Calculated properties

At the PBEsol on HSE06 geometries level, an N dangling bond (backed by two Si) (charge +1; 3.4 Å into the amorphous Si3N4 from the interface at the N face (000-1) of Al0.25Ga0.75N; nearest its centre are N at 0.0 Å, N at 1.5 Å and Si at 1.8 Å) in a stack of Si₃N₄/Al₀.₂₅Ga₀.₇₅N (polar faces) (remark: atoms' shifts narrowly missed their lab check; one small model of the interface; the defect has rebonded away from its first site) shows a defect-induced initial-state N 1s core-level shift for one atom 3.3 Å from the defect center of 0.57 eV, a defect-induced initial-state Si 2p core-level shift for one atom 3.3 Å from the defect center of 0.20 eV and a defect-induced initial-state N 1s core-level shift for one atom 3.5 Å from the defect center of 0.28 eV. According to PBEsol on r²SCAN geometries, interstitial H (1.6 Å into the amorphous HfO2 from the electrode's outer plane; nearest its centre are H at 0.0 Å, Ti at 1.8 Å and Hf at 2.0 Å) in a stack of amorphous HfO2 between TiN(001) electrodes (remark: atoms' shifts narrowly missed their lab check; one small model of the interface; the stack has a lower, rebuilt form; includes a wider rearrangement of the stack; atoms move off their sites) has a defect-induced initial-state N 1s core-level shift for one atom 2.6 Å from the defect center of -0.09 eV, a defect-induced initial-state O 1s core-level shift for one atom 2.8 Å from the defect center of 0.10 eV, a defect-induced initial-state N 1s core-level shift for one atom 2.9 Å from the defect center of 0.04 eV, a defect-induced initial-state O 1s core-level shift for one atom 3.0 Å from the defect center of -0.12 eV, a defect-induced initial-state O 1s core-level shift for one atom 3.1 Å from the defect center of 0.14 eV and a defect-induced initial-state Ti 2p core-level shift for one atom 3.1 Å from the defect center of 0.03 eV. At the PBEsol on HSE06 geometries level, an N vacancy (charge -1; 2.2 Å into the amorphous Si3N4 from the interface; nearest its centre are Si at 1.1 Å, Si at 1.6 Å and Si at 2.1 Å) in a stack of Si(111)–Si₃N₄ interface (remark: atoms' shifts narrowly missed their lab check; one small model of the interface) shows an initial-state ΔBE(N 1s) due to the defect (single atom, 2nd highest ΔBE of 3 site types 2.7 Å from defect center) of -0.10 eV, a defect-induced N 1s core-level binding energy shift (initial-state approximation, single atom at 2.7 Å from the defect centre, highest-valued of 3 groups there) of 0.08 eV, a defect-induced initial-state N 1s core-level shift for one atom 2.9 Å from the defect center of -0.20 eV, a defect-induced initial-state N 1s core-level shift for one atom 3.0 Å from the defect center of -0.73 eV, a defect-induced initial-state Si 2p core-level shift for one atom 3.3 Å from the defect center of -0.13 eV and a defect-induced initial-state Si 2p core-level shift for one atom 3.4 Å from the defect center of -0.18 eV. According to PBEsol on HSE06 geometries, an N dangling bond (backed by two Si and one Ga) (charge -1; 1.2 Å into the amorphous Si3N4 from the interface at the Ga face (0001) of GaN; nearest its centre are N at 0.0 Å, Si at 1.7 Å and Si at 1.7 Å) in a stack of Si3N4 on the polar faces of GaN (remark: atoms' shifts narrowly missed their lab check; one small model of the interface) has a defect-induced initial-state N 1s core-level shift for one atom 0.0 Å from the defect center of -2.09 eV, an initial-state contribution to the defect-induced Si 2p binding-energy shift ΔEB of an individual atom 1.7 Å from the defect center (algebraically lower of 2 distinct shifts at that distance) of -0.88 eV, a defect-induced Si 2p core-level binding energy shift (initial-state approximation, single atom at 1.7 Å from the defect centre, higher-valued of 2 groups there) of -0.75 eV, a defect-induced initial-state Ga 2p core-level shift for one atom 1.9 Å from the defect center of -0.74 eV, a defect-induced initial-state N 1s core-level shift for one atom 2.7 Å from the defect center of -0.67 eV and a mean initial-state N 1s core-electron binding energy shift (ΔCEBE) induced by the defect on 2 atoms lying 2.8 Å from its centre of -0.51 eV.